{"compound": "(100) FeCoB2 surface", "space_group": "Pmn2_1", "system": "6.0 Å slab", "method": "GGA-PBEsol", "mean nearest-neighbour (NN) spacing [Å]": 1.917, "distance between the top and bottom atomic planes of the slab [Å]": 4.408, "smallest interatomic separation [Å]": 1.774}
{"compound": "(100) TiGeO4 surface", "space_group": "Cmmm", "system": "9.6 Å slab", "method": "GGA-PBEsol", "mean nearest-neighbour (NN) spacing [Å]": 1.860, "distance between the top and bottom atomic planes of the slab [Å]": 8.797, "smallest interatomic separation [Å]": 1.809}
{"compound": "(010) Ga3PAs2 surface", "space_group": "Imm2", "system": "18.0 Å slab", "method": "GGA-PBE", "mean nearest-neighbour (NN) spacing [Å]": 2.416, "distance between the top and bottom atomic planes of the slab [Å]": 16.49, "smallest interatomic separation [Å]": 2.357}
{"compound": "PtSnMoSe6", "space_group": "R3", "system": "sheet, 2 layers", "method": "rev-vdW-DF2", "mean nearest-neighbour (NN) spacing [Å]": 2.530, "separation of the outermost nuclei along the surface normal [Å]": 8.495}
{"compound": "ordered SbOBr0.5I0.5", "space_group": "P4mm", "system": "atomically thin sheet, 1-layer slab", "method": "PBE+D3(BJ)", "mean nearest-neighbour (NN) spacing [Å]": 2.584, "separation of the outermost nuclei along the surface normal [Å]": 5.850, "lattice constant a [Å]": 3.840}
{"compound": "(100) NbMoAs4 surface", "space_group": "C2/m", "system": "8.4 Å slab", "method": "GGA-PBE", "mean nearest-neighbour (NN) spacing [Å]": 2.706, "distance between the top and bottom atomic planes of the slab [Å]": 7.076, "smallest interatomic separation [Å]": 2.690}
{"compound": "CV2", "space_group": "Pbcn", "system": "(010) surface, 5.7 Å film", "method": "GGA-PBE", "mean nearest-neighbour (NN) spacing [Å]": 1.956, "distance between the top and bottom atomic planes of the slab [Å]": 4.173, "smallest interatomic separation [Å]": 1.922}
{"compound": "Pt4TeS3Se4", "system": "sheet", "method": "GGA-PBEsol", "mean nearest-neighbour (NN) spacing [Å]": 2.446, "separation of the outermost nuclei along the surface normal [Å]": 2.953, "lattice constant a [Å]": 7.324, "average distance between S and its 3 nearest neighbours [Å]": 2.398, "average distance between Te and its 3 nearest neighbours [Å]": 2.638}
{"compound": "Pd3Fe", "space_group": "Pmmn", "system": "(100) surface, 4.4 Å film", "method": "GGA-PBE", "mean nearest-neighbour (NN) spacing [Å]": 2.590, "distance between the top and bottom atomic planes of the slab [Å]": 2.318, "smallest interatomic separation [Å]": 2.587}
{"compound": "thorium tritelluride", "space_group": "P2_1/m", "system": "atomically thin sheet, 2 layers thick", "method": "r²SCAN+D3(BJ)", "mean nearest-neighbour (NN) spacing [Å]": 2.975, "separation of the outermost nuclei along the surface normal [Å]": 17.46, "average spacing between neighboring layers [Å]": 10.43}
{"compound": "(110) rock-salt hafnium carbide surface", "space_group": "Fm-3m", "system": "9.7 Å slab", "method": "DFT-LDA", "mean nearest-neighbour (NN) spacing [Å]": 2.201, "distance between the top and bottom atomic planes of the slab [Å]": 7.942, "smallest interatomic separation [Å]": 2.148}
{"compound": "W2MoTe3Se3", "system": "sheet", "method": "GGA-PBEsol", "mean nearest-neighbour (NN) spacing [Å]": 2.582, "separation of the outermost nuclei along the surface normal [Å]": 3.715, "lattice constant a [Å]": 3.377, "unit-cell parameter b [Å]": 17.52, "average distance between Te and its 3 nearest neighbours [Å]": 2.697}